At the RS-DDH+SOC level, ICl (space group Cmcm) shows a computed minimum direct band gap of 3.423 eV.
At the LDA level, ZnGa2SnN4 (space group I-42m) shows a V/N of 12.2 Å^3/atom.